Crystal; Symmetry; Theory; Bulk elastic modulus [GPa]
hexagonal Ta₄V₃; P6/mmm; HSE06; 212